First-principles data

## VNi5Cu2(001) surface [#139]
RPBE results
RPBE adsorption energy of H: -0.32 eV

## SrZrP2 [#166]
r2SCAN+rVV10 results
volume: 22.9 Å³/atom

## Ga2Se3(10-11) surface [#164]
r2SCAN+rVV10 results
remark: perhaps lowered by a distortion
surface energy γ: 0.24 J/m^2

## K2ZrTe3(101) surface [#11]
r2SCAN results
VBM depth below vacuum: 4.45 eV

## RhPd23Sb12Te12 [#146]
r2SCAN results
net magnetization: 0.00 μ_B/atom

## Hg2CdTe2Se [#36], Li at an interstitial site (Li_i)
the study of a defect (r2SCAN+rVV10, against HSE06's band edges) results
formation energy of the defect with the Fermi level at mid-gap, under growth conditions that favour it: 0.18 eV
energy to form the interstitial from its elemental reservoir at a mid-gap Fermi level: -1.58 eV

## Pt2InTe3 [#164]
r2SCAN+rVV10 results
G-modulus: 29 GPa
Young's modulus E: 74 GPa

## In15IrSe16S8 [Cm]
r2SCANh results
computed bandgap energy: 1.59 eV

## Cs2Li3GaO4 [#72]
r2SCAN results
net magnetization: 0.00 μ_B/atom

## SrIr2Si2 [#139]
r2SCAN results
crystal density: 9.84 g/cc
E_hull (compound itself excluded from the hull): -122 meV/atom
E_coh: 6.03 eV per atom
density of states at the Fermi level: 0.24 per eV per atom

## MgTa2O4 [#58]
r2SCAN results
formation enthalpy: -2.72 eV per atom

## K2ZnTe2 [#72]
r2SCAN+rVV10 results
G-modulus: 9 GPa
Young's modulus E: 24 GPa